First-principles data

Within r²SCAN, an O atom (bonded to 1 In, 1 Ga and 1 Zn; to 1 In and 2 Ga without the defect; 3.98 Å from the defect) at an O vacancy (charge +2; the missing O was bonded to 1 Ga and 2 Zn; nearest metals Zn at 2.2 Å, Ga at 2.5 Å, Zn at 2.8 Å, Ga at 3.1 Å and Ga at 3.5 Å) in a-InGaZnO4 (remark: such values missed their lab check; a learned potential made the glass) is found to have a ¹⁷O quadrupole coupling C_Q (eQV_zz/h) of 5.10 MHz and an electric field gradient asymmetry parameter of 0.57.